First-principles data

CsSCN(0 1 0) surface (space group Pnma), CsSCN termination above CsSCN / r2SCAN+rVV10 / outer atoms move out from slab middle (Cs): -0.03 Å / outer atoms move out from slab middle (C): 0.04 Å / outer atoms move out from slab middle (N): 0.08 Å / outer atoms move out from slab middle (S): -0.04 Å
TiNb2C3 (space group C2/m), (010) surface, ending in TiNbC2 over Nb2C2 / r2SCAN / outer atoms move out from slab middle (Ti): -0.20 Å / outer atoms move out from slab middle (Nb): -0.18 Å / outer atoms move out from slab middle (C): -0.05 Å
VInZnF6(1 0 -1) surface (space group C2), F termination above ZnInVF4 / r2SCAN+U / outer atoms move out from slab middle (F): 0.18 Å
Zr3HfN4(1 1 0) surface (space group Pm-3m), a half-occupied layer of Zr2N2 termination above HfZrN2 / r2SCAN / outer atoms move out from slab middle (Zr): -0.22 Å / outer atoms move out from slab middle (N): -0.11 Å
PtSe(1 0 2) surface (space group P42/mmc), a half-occupied layer of Pt termination above PtSe2 / r2SCAN / outer atoms move out from slab middle (Pt): -2.10 Å
CrY2O6(0 0 1) surface (space group C2/c), YO termination above O / r2SCAN / outer atoms move out from slab middle (O): 0.15 Å / outer atoms move out from slab middle (Y): -0.32 Å
Al2BaSe4(0 0 1) surface (space group Cccm), a half-occupied layer of Ba termination above Se / r2SCAN+rVV10 / outer atoms move out from slab middle (Ba): -0.54 Å
SnZn2La5(0 0 1) surface (space group I4/mcm), a half-occupied layer of Sn termination above 2 La / r2SCAN / outer atoms move out from slab middle (Sn): -0.13 Å
PtSrSi(1 1 0) surface (space group P213), Sr termination above PtSrSi / r2SCAN / outer atoms move out from slab middle (Sr): -0.28 Å
Pt5Pd2Zr(1 1 4) surface (space group I4/mmm), Pt5Pd2Zr termination above Pt5Pd2Zr / r2SCAN / outer atoms move out from slab middle (Pd): -0.06 Å / outer atoms move out from slab middle (Zr): -0.02 Å
Ba3NF3(0 0 1) surface (space group P21/m), Ba termination above F / r2SCAN / outer atoms move out from slab middle (Ba): -0.19 Å
MgCN2(10-12) surface (space group P63/mmc), N termination above C / r2SCAN / outer atoms move out from slab middle (N): -0.30 Å
Sn2Zn2ScY(10-10) surface (space group P63/mmc), 0.5 Sc (out of YSc) termination above Zn (out of ZnSn), Sn (out of ZnSn), YSc0.5 (out of YSc) and ZnSn / r2SCAN / outer atoms move out from slab middle (Sc): -0.42 Å
Sr5Ta4O15 (space group P-3c1), (0001) surface, ending in Sr over 3 O / r2SCAN / outer atoms move out from slab middle (Sr): -0.37 Å
ramsdellite TiO2(1 0 0) surface (space group Pnma), O termination above Ti / r2SCAN / outer atoms move out from slab middle (O): -0.01 Å
PtSr4O6(11-20) surface (space group R-3c), 2 Sr termination above 2 O / r2SCAN / outer atoms move out from slab middle (Sr): -0.22 Å
Co2NbGa (space group Fm-3m), (100) surface, ending in half a plane of Co over NbGa / r2SCAN / outer atoms move out from slab middle (Co): -0.24 Å
Ga2Ti7O6 (space group C2/m), (100) surface, ending in O over Ti / r2SCAN / outer atoms move out from slab middle (O): -0.11 Å
La2O2Se(0001) surface (space group P-3m1), O termination above La / r2SCAN / outer atoms move out from slab middle (O): -0.09 Å
Zr6CN(10-10) surface (space group P-31c), a half-occupied layer of Zr4N2 termination above Zr4C / r2SCAN / outer atoms move out from slab middle (N): -1.15 Å
4H-Ge(0001) surface (space group P63/mmc), Ge termination above Ge, pattern: 2 of 2 that end so / r2SCAN / outer atoms move out from slab middle (Ge): 0.00 Å
C49 TiSi2(0 0 1) surface, a half-occupied layer of TiSi2 termination above TiSi2 / r2SCAN / outer atoms move out from slab middle (Ti): -0.12 Å
CuCaBaO3(1 1 -1) surface (space group C2/m), Ba termination above O / r2SCAN / outer atoms move out from slab middle (Ba): 0.04 Å
Ag2Eu3(3 1 0) surface (space group P4/mbm), Ag termination above 2 Eu / r2SCAN / outer atoms move out from slab middle (Ag): -0.29 Å